Calculated properties

At the PBEsol ΔSCF on r2SCAN geometries level, a substitutional Si impurity at the Zr site (Si_Zr) in monoclinic ZrO2 [P21/c] (charge 0, atom: Zr with 7 O at 2.02 to 2.28 Å, 3.9 Å from the defect) (remark: such values missed their lab check, which had only other elements) shows a core-level Zr 3d binding-energy shift (relative to the perfect crystal) of 0.35 eV.
According to r2SCAN ΔSCF on HSE06 geometries, a Zr atom (bonded to 7 O at 2.07 to 2.35 Å; 6.3 Å into the monoclinic ZrO2 from the interface) in a stack of m-ZrO2(001) on a-SiO2 (remark: atoms' shifts narrowly missed their lab check; one small model of the interface) has a core-level Zr 3d binding-energy shift (relative to the mean line inside the monoclinic ZrO2) of 0.00 eV.